Simulation summary

[DFT-PBEsol] AsSeF in P63mc, hexagonal: volume = 19.4 Å³ per atom
[r2SCAN+D3(BJ)-ATM] Sc4CSeS2 in Cccm, orthorhombic: density of states within about 0.4 eV of the Fermi level = 0.354 states/eV per atom, energy relative to the I4/mmm order = 12.00 meV/atom
[DFT-PBEsol] HfFe4Zr in F-43m, cubic, uniaxial strain ∥ [001]: +2%, transverse dimensions constant: energy relative to the unstrained cell = 4.070 meV/atom, uniaxial stress, positive in tension = 4.956 GPa
[DFT-HSE06] BaBi2HfO6 in R3, rhombohedral: theoretical smallest direct gap = 4.183 eV, median energy of the optical transitions = 7.942 eV
[DFT-r2SCAN] BeCN2 in I-42d, tetragonal, (001)-plane biaxial strain: +1.5%: volume = 9.6 Å³ per atom
[DFT-HSE06] Hg3ZnSe4 in Amm2, +1% biaxial strain in the (100) plane: theoretical smallest direct gap = 0.228 eV
[LAK] Pt2Si in P63/mmc (remark: doubtful: it includes the strain energy of another functional's geometry): formation energy = -0.38 eV per atom [measured: Pt2Si (I4/mmm): formation enthalpy -213 kJ/mol (298 K)]
[DFT-PBEsol] HfZrMn4 in F-43m, spins parallel: net magnetic moment = 0.46 μB per atom